pair of neutral O and Cl atoms in vacuum, lowest electronic state found, head-on collision, vs. center-of-mass energy by scalar-relativistic ωB97M-V (remark: not checked against measurements) -> apsis of the collision at 1 eV 1.225 Å, apsis of the collision at 3 eV 1.174 Å, apsis of the collision at 10 eV 1.067 Å, apsis of the collision at 30 eV 0.925 Å, apsis of the collision at 100 eV 0.739 Å, apsis of the collision at 300 eV 0.543 Å
pair of neutral Na and La atoms in vacuum, lowest electronic state found, head-on collision, vs. center-of-mass energy by scalar-relativistic Hartree-Fock (remark: not checked against measurements) -> apsis of the collision at 1000 eV 0.526 Å, apsis of the collision at 3000 eV 0.3526 Å
pair of neutral K and Sc atoms in vacuum, lowest electronic state found, head-on collision, vs. center-of-mass energy by scalar-relativistic r2SCAN (remark: not checked against measurements) -> apsis of the collision at 1 eV 2.246 Å, apsis of the collision at 3 eV 1.949 Å, apsis of the collision at 10 eV 1.612 Å, apsis of the collision at 30 eV 1.303 Å, apsis of the collision at 100 eV 0.965 Å, apsis of the collision at 300 eV 0.721 Å
an isolated pair of neutral Tc and Bi atoms, lowest electronic state found, head-on collision, by centre-of-mass energy by scalar-relativistic LDA (remark: not checked against measurements) -> apsis of the collision at 300 eV 1.001 Å, apsis of the collision at 1000 eV 0.750 Å, apsis of the collision at 3000 eV 0.549 Å
pair of neutral As and Re atoms in vacuum, lowest electronic state found, head-on collision, vs. center-of-mass energy by scalar-relativistic LDA (remark: not checked against measurements; lacks spin-orbit coupling, which matters here) -> apsis of the collision at 1 eV 1.715 Å, apsis of the collision at 3 eV 1.668 Å, apsis of the collision at 10 eV 1.554 Å, apsis of the collision at 30 eV 1.383 Å, apsis of the collision at 100 eV 1.131 Å
pair of neutral V and Os atoms in vacuum, lowest electronic state found, head-on collision, vs. center-of-mass energy by scalar-relativistic MP2 (remark: not checked against measurements) -> apsis of the collision at 300 eV 0.839 Å, apsis of the collision at 1000 eV 0.632 Å, apsis of the collision at 3000 eV 0.4541 Å
pair of neutral B and Br atoms in vacuum, lowest electronic state found, head-on collision, vs. center-of-mass energy by scalar-relativistic Hartree-Fock (remark: not checked against measurements) -> apsis of the collision at 1 eV 1.437 Å, apsis of the collision at 3 eV 1.372 Å, apsis of the collision at 10 eV 1.233 Å, apsis of the collision at 30 eV 1.045 Å, apsis of the collision at 100 eV 0.787 Å, apsis of the collision at 300 eV 0.553 Å
pair of neutral S and Xe atoms in vacuum, lowest electronic state found, head-on collision, vs. center-of-mass energy by scalar-relativistic PBE0 (remark: not checked against measurements) -> apsis of the collision at 1000 eV 0.585 Å, apsis of the collision at 3000 eV 0.3925 Å
pair of neutral Br and Ta atoms in vacuum, lowest electronic state found, head-on collision, vs. center-of-mass energy by scalar-relativistic Hartree-Fock (remark: not checked against measurements; lacks spin-orbit coupling, which matters here) -> apsis of the collision at 1 eV 1.939 Å, apsis of the collision at 3 eV 1.861 Å, apsis of the collision at 10 eV 1.690 Å, apsis of the collision at 30 eV 1.462 Å, apsis of the collision at 100 eV 1.176 Å
pair of neutral Xe and La atoms in vacuum, lowest electronic state found, head-on collision, vs. center-of-mass energy by scalar-relativistic Hartree-Fock (remark: not checked against measurements) -> apsis of the collision at 1000 eV 0.757 Å, apsis of the collision at 3000 eV 0.540 Å
pair of neutral Mn and Lu atoms in vacuum, lowest electronic state found, head-on collision, vs. center-of-mass energy by scalar-relativistic MP2 (remark: not checked against measurements; less sure, as one determinant describes the pair poorly; far from CCSD(T), as second order isn't enough) -> apsis of the collision at 3 eV 1.621 Å
pair of neutral Xe and Hg atoms in vacuum, lowest electronic state found, head-on collision, vs. center-of-mass energy by scalar-relativistic ωB97M-V (remark: not checked against measurements) -> apsis of the collision at 1000 eV 0.784 Å, apsis of the collision at 3000 eV 0.575 Å